Calculated properties

Task: estimate the PET-MAD-S 1.6+D3(BJ) (machine-learned potential) result for In2GaP2Sb (I-4m2, tetragonal).
Answer: formation energy per atom -0.27 eV atom⁻¹